First-principles data

LAK on r²SCAN geometries gives a Ga atom (bonded to 4 O; 3.30 Å from the defect) at an O vacancy (charge +2; the missing O was bonded to 1 In, 1 Ga and 1 Zn; nearest metals In at 1.9 Å, Zn at 2.0 Å, Ga at 2.5 Å, Ga at 3.1 Å and Ga at 3.3 Å) in InGaZnO<sub>4</sub> quenched into the amorphous state at 270 K ps⁻¹ (remark: such values missed their lab check; a learned potential made the glass) a ⁷¹Ga quadrupolar coupling constant C_Q of 26.5 MHz.